Computed values

According to r2SCAN+U, monoclinic Ac3AgCo2O9 (Cc, No. 9) has a magnetization M of 0.0 Bohr magnetons per atom. According to r2SCAN meta-GGA, hexagonal YbNi2H6 (P6/mmm, No. 191) has a magnetization M of 0.0 Bohr magnetons per atom.